Crystal	Symmetry	Method	Work function φ [eV]
HfCu(001)	Cmcm, #63	r2SCAN+rVV10	4.14